Computed values

When a dilute O substitutional on N (O_N) in Cr6CN2 in P-31m is calculated with r²SCAN (remark: with a chemical potential of -1.72 eV for the replaced atom), the heat of solution from its element is -2.91 eV.

When a dilute Sc impurity in face-centered cubic Ir is calculated with r²SCAN (remark: it replaces Ir), the heat of solution from its element is -2.36 eV, the heat of solution at saturation is 0.75 eV, the change of volume is 2.9 Å³ per solute atom and the strongest binding with a neighbouring vacancy is -0.15 eV.

We ran r²SCAN on a dilute Ru solute in TaN in P-62m (remark: it replaces Ta; with a chemical potential of -1.69 eV for the replaced atom) and found that its heat of solution from its element is 2.20 eV.

When a dilute O substitutional on B (O_B) in LuNi4B in P6/mmm is calculated with r²SCAN (remark: with a chemical potential of -1.17 eV for the replaced atom), the heat of solution from its element is -0.68 eV.